crystal  symmetry  system  method  remark  distance from Pd to Si (the 4 nearest Si) [Å]  stretching force constant between Pd and Si (the 4 nearest Si) [eV/Å²]
4H-SiC  P63mc  Pd on C's site, 4H polytype, hexagonal (h) C site, neutral  HSE06 hybrid DFT  from a small supercell, whose images affect the defect strongly  2.25  11.1